{"formula": "BaSb₂O₄", "sg": "C2/m, monoclinic", "case": "temp. 300 K", "xc": "r²SCAN+rVV10", "percentage ratio of third-order to harmonic forces under classical thermal sampling": 16, "percent 4-phonon contribution to τ⁻¹ of heat-carrying phonons": 9, "wave-like tunneling share of κ_L in percent": 12}
{"formula": "BiSiSe₃", "sg": "R3̄, rhombohedral", "case": "temp. 300 K", "xc": "r²SCAN+rVV10", "percentage ratio of third-order to harmonic forces under classical thermal sampling": 17, "percent 4-phonon contribution to τ⁻¹ of heat-carrying phonons": 7, "wave-like tunneling share of κ_L in percent": 5}
{"formula": "full-Heusler Co₂MnAl", "case": "temp. 300 K", "xc": "r²SCAN", "percentage ratio of third-order to harmonic forces under classical thermal sampling": 12, "percent 4-phonon contribution to τ⁻¹ of heat-carrying phonons": 6, "wave-like tunneling share of κ_L in percent": 1}
{"formula": "MgO", "sg": "Ibam", "case": "at 300 K", "xc": "r²SCAN", "percentage ratio of third-order to harmonic forces under classical thermal sampling": 15, "percent 4-phonon contribution to τ⁻¹ of heat-carrying phonons": 4, "wave-like tunneling share of κ_L in percent": 3}